Calculations on the gas-phase addition MoO2(acac)2 + SiH4 → MoH(O)(SiH3O)(acac)2 (acac: acetylacetonate) with transition-state theory with Eckart tunneling on r2SCAN-D4//ωB97X-D3(BJ) (remark: not checked against measurements; may be far slower at low pressure) yield a log₁₀[k∞(100 °C)/(cm³ molec⁻¹ s⁻¹)] of -29.5, a log₁₀[k∞(200 °C)/(cm³ molec⁻¹ s⁻¹)] of -26.2, a log₁₀[k∞(300 °C)/(cm³ molec⁻¹ s⁻¹)] of -24.0 and a log₁₀[k∞(400 °C)/(cm³ molec⁻¹ s⁻¹)] of -22.5.

Calculations on the gas-phase reaction MoOF4 + HOSiH2OSiH2OH → Mo(OSiH2OSiH2OH)(OH)F4 (path: proton relay through the neighboring OH; second reactant: a molecular model of a pair of neighbouring silanols; surface modeled: silica) with transition-state theory with Eckart tunneling on r2SCAN-D4//ωB97X-D3(BJ) (remark: not checked against measurements; the direct proton transfer may be lower) yield a log₁₀[k∞(100 °C)/(cm³ molec⁻¹ s⁻¹)] of -21.2, a log₁₀[k∞(200 °C)/(cm³ molec⁻¹ s⁻¹)] of -20.2, a log₁₀[k∞(300 °C)/(cm³ molec⁻¹ s⁻¹)] of -19.6 and a log₁₀[k∞(400 °C)/(cm³ molec⁻¹ s⁻¹)] of -19.1.

With transition-state theory with Eckart tunneling on PW6B95-D3(BJ)//ωB97X-D3(BJ), we obtain for the reaction MoO₂Br₂(g) + SiH₂Cl₂(g) → MoO₂(SiHCl₂)Br(g) + HBr(g) (remark: not checked against measurements) a log₁₀[k∞(100 °C)/(cm³ molec⁻¹ s⁻¹)] of -37.0, a log₁₀[k∞(200 °C)/(cm³ molec⁻¹ s⁻¹)] of -32.2, a log₁₀[k∞(300 °C)/(cm³ molec⁻¹ s⁻¹)] of -29.1 and a log₁₀[k∞(400 °C)/(cm³ molec⁻¹ s⁻¹)] of -26.8.

Calculations on the gas-phase protolysis MoCp(CO)2(NO) + CH3OH → Mo(CH3O)(CO)2(NO) + CpH with transition-state theory with Eckart tunneling on ωB97M-V//ωB97X-D3(BJ) (remark: this method missed its lab check on rates) yield a log₁₀[k∞(100 °C)/(cm³ molec⁻¹ s⁻¹)] of -33.7, a log₁₀[k∞(200 °C)/(cm³ molec⁻¹ s⁻¹)] of -29.7, a log₁₀[k∞(300 °C)/(cm³ molec⁻¹ s⁻¹)] of -27.0 and a log₁₀[k∞(400 °C)/(cm³ molec⁻¹ s⁻¹)] of -25.1.

Calculations on the gas-phase ligand exchange Ga(C2H5)3 + Si2H6 → GaH(C2H5)2 + CH3CH2SiH2SiH3 with transition-state theory with Eckart tunneling on r2SCAN-D4//ωB97X-D3(BJ) (remark: not checked against measurements) yield a log₁₀[k∞(100 °C)/(cm³ molec⁻¹ s⁻¹)] of -28.7, a log₁₀[k∞(200 °C)/(cm³ molec⁻¹ s⁻¹)] of -25.8, a log₁₀[k∞(300 °C)/(cm³ molec⁻¹ s⁻¹)] of -23.9 and a log₁₀[k∞(400 °C)/(cm³ molec⁻¹ s⁻¹)] of -22.6.

Calculations on the gas-phase reaction Pt(CH₂CHCH₂)₂ + HCl → Pt(CH₂CHCH₂)Cl + CH₃CHCH₂ with transition-state theory with Eckart tunneling on CCSD(T)//ωB97X-D3(BJ) (remark: the same calculation in ωB97M-V missed its lab check on rates; a lower saddle may exist; its basis overbinds saddles with such heavy atoms, so the barrier is probably too low) yield a log₁₀[k∞(100 °C)/(cm³ molec⁻¹ s⁻¹)] of -24.3, a log₁₀[k∞(200 °C)/(cm³ molec⁻¹ s⁻¹)] of -21.9, a log₁₀[k∞(300 °C)/(cm³ molec⁻¹ s⁻¹)] of -20.3 and a log₁₀[k∞(400 °C)/(cm³ molec⁻¹ s⁻¹)] of -19.2.

With transition-state theory with Eckart tunneling on ωB97M-V//ωB97X-D3(BJ), we obtain for the gas-phase abstraction Mo((CH3)3CN)2(N(CH3)2)2 + H → Mo(CH3C(CH2)(CH3)N)((CH3)3CN)(N(CH3)2)2 + H2 (remark: not checked against measurements) a log₁₀[k∞(100 °C)/(cm³ molec⁻¹ s⁻¹)] of -16.1, a log₁₀[k∞(200 °C)/(cm³ molec⁻¹ s⁻¹)] of -14.9, a log₁₀[k∞(300 °C)/(cm³ molec⁻¹ s⁻¹)] of -14.1 and a log₁₀[k∞(400 °C)/(cm³ molec⁻¹ s⁻¹)] of -13.5.

With transition-state theory with Eckart tunneling on PBE0-D3(BJ)//ωB97X-D3(BJ), we obtain for gas-phase abstraction from MoO₂F₂ by CH₃ to form MoO₂F and CH₃F (remark: not checked against measurements) a log₁₀[k∞(100 °C)/(cm³ molec⁻¹ s⁻¹)] of -25.7, a log₁₀[k∞(200 °C)/(cm³ molec⁻¹ s⁻¹)] of -23.0, a log₁₀[k∞(300 °C)/(cm³ molec⁻¹ s⁻¹)] of -21.2 and a log₁₀[k∞(400 °C)/(cm³ molec⁻¹ s⁻¹)] of -19.9.

Calculations on the gas-phase protolysis MoO2Br2 + (CH3)2NNH2 → MoO2(CH3N(CH3)NH)Br + HBr with transition-state theory with Eckart tunneling on PBE0-D3(BJ)//ωB97X-D3(BJ) (remark: the same calculation in ωB97M-V missed its lab check on rates) yield a log₁₀[k∞(100 °C)/(cm³ molec⁻¹ s⁻¹)] of -16.4, a log₁₀[k∞(200 °C)/(cm³ molec⁻¹ s⁻¹)] of -16.4, a log₁₀[k∞(300 °C)/(cm³ molec⁻¹ s⁻¹)] of -16.3 and a log₁₀[k∞(400 °C)/(cm³ molec⁻¹ s⁻¹)] of -16.2.

Calculations on the gas-phase reaction Al(CH3)3 + SiH(NH2)3 → AlH(CH3)2 + Si(CH3)(NH2)3 (second reactant: a molecular model of a hydride on nitride; surface modeled: silicon nitride) with transition-state theory with Eckart tunneling on r2SCAN-D4//ωB97X-D3(BJ) (remark: not checked against measurements; the pair has a much lower bound form, so the molecule may stay on the site instead; another of the model's groups binds in the highest saddle, which may lie too low) yield a log₁₀[k∞(100 °C)/(cm³ molec⁻¹ s⁻¹)] of -21.3, a log₁₀[k∞(200 °C)/(cm³ molec⁻¹ s⁻¹)] of -20.3, a log₁₀[k∞(300 °C)/(cm³ molec⁻¹ s⁻¹)] of -19.5 and a log₁₀[k∞(400 °C)/(cm³ molec⁻¹ s⁻¹)] of -19.0.

Calculations on the gas-phase ligand exchange SiF4 + Al(CH3)2Cl → SiClF3 + Al(CH3)2F with transition-state theory with Eckart tunneling on ωB97M-V//ωB97X-D3(BJ) (remark: not checked against measurements) yield a log₁₀[k∞(100 °C)/(cm³ molec⁻¹ s⁻¹)] of -17.7, a log₁₀[k∞(200 °C)/(cm³ molec⁻¹ s⁻¹)] of -17.1, a log₁₀[k∞(300 °C)/(cm³ molec⁻¹ s⁻¹)] of -16.6 and a log₁₀[k∞(400 °C)/(cm³ molec⁻¹ s⁻¹)] of -16.3.

Calculations on the gas-phase insertion reaction of SiCl₂ with WOF₄ giving WO(SiCl₂F)F₃ with transition-state theory with Eckart tunneling on r2SCAN-D4//ωB97X-D3(BJ) (remark: the same calculation in ωB97M-V missed its lab check on rates; overstated, as the saddle lies below the reactants; may be far slower at low pressure) yield a log₁₀[k∞(100 °C)/(cm³ molec⁻¹ s⁻¹)] of -11.6, a log₁₀[k∞(200 °C)/(cm³ molec⁻¹ s⁻¹)] of -12.3, a log₁₀[k∞(300 °C)/(cm³ molec⁻¹ s⁻¹)] of -12.7 and a log₁₀[k∞(400 °C)/(cm³ molec⁻¹ s⁻¹)] of -13.0.